Crystal, Method, Remark, Adatom energy at the step bottom relative to the terrace [eV]
"Ru/Cu(111) (single adatom, B step, triangular microfacet)", RPBE, "the adatom is metastable, as it's lower once it enters or rearranges the surface", -0.878